1. amorphous oxide of In and Zn in the atomic ratio 1:5, O atom (bonded to 4 Zn; 3.79 Å from the defect) at an O vacancy holding two H (charge 0; as two H on metals; the missing O was bonded to 2 In and 2 Zn; nearest metals Zn at 2.1 Å, Zn at 2.1 Å, In at 2.2 Å, In at 2.8 Å and Zn at 3.2 Å): DFT (r2SCAN) (remark: such values missed their lab check; a learned potential made the glass) C_Q (e²qQ/h) of ¹⁷O -1.76 MHz, quadrupole asymmetry parameter η 0.59
2. amorphous oxide of In and Zn in the atomic ratio 1:2, O atom (bonded to 3 In and 1 Zn; 2.78 Å from the defect) at an O vacancy (charge +2; the missing O was bonded to 5 Zn; nearest metals Zn at 2.0 Å, Zn at 2.1 Å, Zn at 2.1 Å, Zn at 2.5 Å and Zn at 2.5 Å): LAK on r2SCAN geometries (remark: such values missed their lab check; a learned potential made the glass; includes a lasting rearrangement of the glass; the sign means little, as η is near 1) C_Q (e²qQ/h) of ¹⁷O 2.23 MHz
3. In-Ga-Zn oxide (amorphous, 2:1:2 metal atomic ratio), O atom (bonded to 1 Ga and 3 Zn; 2.49 Å from the defect) at interstitial H (charge -1; as H on metal; nearest metals In at 1.8 Å, In at 2.2 Å, Ga at 2.7 Å, Zn at 2.8 Å and Ga at 2.9 Å): DFT (r2SCAN) (remark: such values missed their lab check; a learned potential made the glass; usually not the lowest form at this charge; the sign means little, as η is near 1) C_Q (e²qQ/h) of ¹⁷O 3.35 MHz, quadrupole asymmetry parameter η 0.90
4. amorphous oxide of Ga and Zn in the atomic ratio 1:1, O atom (bonded to 1 Ga and 3 Zn; 3.65 Å from the defect) at an O vacancy with one H 2.2 Å away (charge -1; as H on metal; the missing O was bonded to 1 Ga and 3 Zn; the metals nearest to the vacant site are Zn at 1.5 Å, Zn at 1.9 Å, Zn at 2.1 Å, Ga at 2.3 Å and Ga at 3.4 Å): DFT (r2SCAN) (remark: such values missed their lab check; a learned potential made the glass; the structure isn't a minimum in HSE06; metals trap two of the electrons) C_Q (e²qQ/h) of ¹⁷O 3.06 MHz, quadrupole asymmetry parameter η 0.86
5. amorphous oxide of Ga and Zn in the atomic ratio 5:1, O atom (bonded to 2 Ga and 1 Zn at 1.87 to 1.99 Å) (the higher in coupling of 2 such), defect-free, quenched sample 7: LAK on r2SCAN geometries (remark: such values missed their lab check; a learned potential made the glass) C_Q (e²qQ/h) of ¹⁷O 5.08 MHz
6. In-Ga-Zn oxide (amorphous, 1:3:6 metal atomic ratio), O atom (of a hydroxyl; neighbours Ga at 1.87 Å (which has 4 O), Zn at 2.00 Å (4 O); H at 1.001 Å; 1.0 Å from the defect) at interstitial H (charge -1; as a hydroxyl; nearest metals Ga at 2.5 Å, Zn at 2.5 Å, In at 3.0 Å, In at 3.0 Å and Ga at 3.0 Å): HSE06 on r2SCAN geometries (remark: such values missed their lab check; a learned potential made the glass; it may ionize in a larger cell; metals trap two of the electrons, and in HSE06 such forms are almost never as stable as charge +1; the sign means little, as η is near 1) C_Q (e²qQ/h) of ¹⁷O 5.15 MHz, quadrupole asymmetry parameter η 0.98
7. amorphous oxide of Ga and Zn in the atomic ratio 1:2, O atom (bonded to 1 Ga and 3 Zn; 3.72 Å from the defect) at interstitial H (charge -1; as a hydroxyl; nearest metals Zn at 2.5 Å, Ga at 2.5 Å, Zn at 2.6 Å, Zn at 2.7 Å and Zn at 3.0 Å): LAK on r2SCAN geometries (remark: such values missed their lab check; a learned potential made the glass; metals trap two of the electrons, and in HSE06 such forms are almost never as stable as charge +1; includes a lasting rearrangement of the glass) C_Q (e²qQ/h) of ¹⁷O 1.88 MHz
8. amorphous oxide of In and Ga in the atomic ratio 1:1, O atom (bonded to 2 In and 2 Ga; to 1 In and 2 Ga without the defect; 3.07 Å from the defect) at an O vacancy (charge 0; the missing O was bonded to 2 In and 1 Ga; nearest metals Ga at 1.6 Å, In at 2.0 Å, In at 2.3 Å, In at 3.6 Å and In at 3.7 Å): LAK on r2SCAN geometries (remark: such values missed their lab check; a learned potential made the glass) C_Q (e²qQ/h) of ¹⁷O 3.63 MHz
9. In-Ga-Zn oxide (amorphous, 1:4:1 metal atomic ratio), O atom (neighbours Ga at 1.81 Å (which has 4 O), Zn at 1.88 Å (4 O), Zn at 2.05 Å (4 O); 2.63 Å from the defect) at an O vacancy (charge +2; the missing O was bonded to 2 In and 1 Ga; nearest metals In at 2.3 Å, Ga at 2.7 Å, In at 2.8 Å, Ga at 3.1 Å and Ga at 3.3 Å): LAK on r2SCAN geometries (remark: such values missed their lab check; a learned potential made the glass) C_Q (e²qQ/h) of ¹⁷O -4.88 MHz, quadrupole asymmetry parameter η 0.70
10. amorphous oxide of In and Ga in the atomic ratio 2:1, O atom (bonded to 3 In and 1 Ga; 2.82 Å from the defect) at an O vacancy holding two H (charge +2; as one H on metal and a hydroxyl; the missing O was bonded to 1 In and 2 Ga; nearest metals Ga at 1.8 Å, Ga at 2.0 Å, In at 2.6 Å, In at 3.3 Å and In at 3.3 Å): DFT (r2SCAN) (remark: such values missed their lab check; a learned potential made the glass; includes a lasting rearrangement of the glass) C_Q (e²qQ/h) of ¹⁷O -1.56 MHz, quadrupole asymmetry parameter η 0.81
11. amorphous oxide of In and Zn in the atomic ratio 2:1, O atom (bonded to 3 In; 3.86 Å from the defect) at an O vacancy holding two H (charge +2; as one H on metal and a hydroxyl; the missing O was bonded to 2 In and 2 Zn; nearest metals Zn at 2.2 Å, In at 2.2 Å, Zn at 2.3 Å, In at 2.6 Å and In at 2.9 Å): LAK on r2SCAN geometries (remark: such values missed their lab check; a learned potential made the glass; includes a lasting rearrangement of the glass) C_Q (e²qQ/h) of ¹⁷O 4.44 MHz
12. In-Ga-Zn oxide (amorphous, 2:3:1 metal atomic ratio), O atom (bonded to 1 In and 2 Ga; 3.25 Å from the defect) at an O vacancy holding one H (charge -1; as H on metal; the missing O was bonded to 2 In and 2 Ga; nearest metals Ga at 1.8 Å, In at 2.4 Å, Ga at 2.5 Å, In at 3.1 Å and In at 3.3 Å): HSE06 on r2SCAN geometries (remark: such values missed their lab check; a learned potential made the glass; it may ionize in a larger cell; metals trap two of the electrons, and in HSE06 such forms are almost never as stable as charge +1) C_Q (e²qQ/h) of ¹⁷O 5.96 MHz
13. amorphous In-Ga-Zn oxide (In:Ga:Zn = 1:2:1), O atom (neighbours Ga at 1.77 Å (which has 3 O), Zn at 1.98 Å (4 O), In at 2.10 Å (5 O); 3.03 Å from the defect) at an O vacancy (charge 0; the missing O was bonded to 1 In and 2 Ga; nearest metals Ga at 1.6 Å, In at 1.9 Å, Ga at 2.4 Å, Zn at 2.8 Å and In at 3.6 Å): HSE06 on r2SCAN geometries (remark: such values missed their lab check; a learned potential made the glass) C_Q (e²qQ/h) of ¹⁷O 6.13 MHz, quadrupole asymmetry parameter η 0.61
14. amorphous oxide of In and Ga in the atomic ratio 1:5, O atom (bonded to 3 Ga; 2.36 Å from the defect) at an O vacancy (charge 0; the missing O was bonded to 4 Ga; nearest metals Ga at 1.5 Å, Ga at 2.0 Å, Ga at 2.3 Å, Ga at 2.4 Å and Ga at 3.3 Å): DFT (r2SCAN) (remark: such values missed their lab check; a learned potential made the glass) C_Q (e²qQ/h) of ¹⁷O 6.23 MHz, quadrupole asymmetry parameter η 0.57
15. a-InGaZnO4 obtained at a quenching rate of 270 K ps⁻¹, O atom (bonded to 2 In and 2 Ga; 2.66 Å from the defect) at an O vacancy with one H 4.6 Å away (charge +1; as H on metal; the missing O was bonded to 1 In and 3 Zn; the metals nearest to the vacant site are Zn at 1.9 Å, Zn at 2.3 Å, In at 2.6 Å, Zn at 2.9 Å and Ga at 3.2 Å): DFT (r2SCAN) (remark: such values missed their lab check; a learned potential made the glass; includes a lasting rearrangement of the glass) C_Q (e²qQ/h) of ¹⁷O 3.87 MHz, quadrupole asymmetry parameter η 0.47
16. In-Ga-Zn oxide (amorphous, 1:3:2 metal atomic ratio), O atom (bonded to 2 Ga and 2 Zn; to 1 In, 2 Ga and 1 Zn without the defect; 2.90 Å from the defect) at interstitial H (charge -1; as a hydroxyl; nearest metals Ga at 2.3 Å, Zn at 2.5 Å, Zn at 3.0 Å, In at 3.2 Å and Zn at 3.4 Å): DFT (r2SCAN) (remark: such values missed their lab check; a learned potential made the glass; metals trap two of the electrons, and in HSE06 such forms are almost never as stable as charge +1) C_Q (e²qQ/h) of ¹⁷O -3.30 MHz, quadrupole asymmetry parameter η 0.88
17. amorphous In-Ga-Zn oxide (In:Ga:Zn = 2:1:3), O atom (bonded to 1 Ga and 3 Zn at 1.89 to 2.18 Å), defect-free, quenched sample 5: LAK on r2SCAN geometries (remark: such values missed their lab check; a learned potential made the glass; the sign means little, as η is near 1) C_Q (e²qQ/h) of ¹⁷O -1.07 MHz
18. amorphous Ga2O3, O atom (bonded to 3 Ga; 2.55 Å from the defect) at interstitial H (charge +1; as a hydroxyl; nearest metals Ga at 2.5 Å, Ga at 2.5 Å, Ga at 2.6 Å, Ga at 2.8 Å and Ga at 2.8 Å): LAK on r2SCAN geometries (remark: such values missed their lab check; a learned potential made the glass) C_Q (e²qQ/h) of ¹⁷O 4.73 MHz
19. amorphous In-Ga-Zn oxide (In:Ga:Zn = 3:2:1), O atom (bonded to 2 In and 1 Ga; 3.97 Å from the defect) at interstitial H (charge -1; as a hydroxyl; nearest metals In at 2.6 Å, Zn at 2.6 Å, In at 2.7 Å, Ga at 2.8 Å and Ga at 3.0 Å): HSE06 on r2SCAN geometries (remark: such values missed their lab check; a learned potential made the glass; it may ionize in a larger cell; metals trap two of the electrons, and in HSE06 such forms are almost never as stable as charge +1) C_Q (e²qQ/h) of ¹⁷O 4.28 MHz
20. amorphous In-Ga oxide (In:Ga = 3:1), O atom (bonded to 3 In at 2.04 to 2.19 Å), defect-free, quenched sample 7: r2SCAN with semicore states (remark: such values missed their lab check; a learned potential made the glass) C_Q (e²qQ/h) of ¹⁷O 4.81 MHz
21. amorphous In-Ga-Zn oxide (In:Ga:Zn = 2:1:1), O atom (bonded to 2 In and 1 Ga; to 3 In and 1 Ga without the defect; 3.19 Å from the defect) at an O vacancy (charge 0; the missing O was bonded to 1 In, 2 Ga and 1 Zn; nearest metals Ga at 1.6 Å, Ga at 1.6 Å, In at 2.2 Å, Zn at 2.4 Å and In at 3.7 Å): LAK on r2SCAN geometries (remark: such values missed their lab check; a learned potential made the glass; the sign means little, as η is near 1) C_Q (e²qQ/h) of ¹⁷O -3.59 MHz
22. amorphous oxide of Ga and Zn in the atomic ratio 1:5, O atom (bonded to 1 Ga and 3 Zn; 3.65 Å from the defect) at an O vacancy (charge 0; the missing O was bonded to 4 Zn; nearest metals Zn at 1.6 Å, Zn at 1.7 Å, Zn at 1.9 Å, Zn at 2.4 Å and Zn at 3.1 Å): LAK on r2SCAN geometries (remark: such values missed their lab check; a learned potential made the glass) C_Q (e²qQ/h) of ¹⁷O 2.49 MHz
23. In-Ga-Zn oxide (amorphous, 3:1:1 metal atomic ratio), O atom (bonded to 2 In, 1 Ga and 1 Zn at 1.94 to 2.27 Å), defect-free, quenched sample 7: r2SCAN with semicore states (remark: such values missed their lab check; a learned potential made the glass; the sign means little, as η is near 1) C_Q (e²qQ/h) of ¹⁷O 1.99 MHz
24. amorphous In-Ga oxide (In:Ga = 1:2), O atom (bonded to 1 In and 2 Ga; 2.33 Å from the defect) at an O vacancy holding two H (charge +2; as one H on metal and a hydroxyl; the missing O was bonded to 2 In and 1 Ga; nearest metals Ga at 1.9 Å, In at 2.7 Å, Ga at 3.0 Å, Ga at 3.2 Å and In at 3.4 Å): LAK on r2SCAN geometries (remark: such values missed their lab check; a learned potential made the glass) C_Q (e²qQ/h) of ¹⁷O 4.23 MHz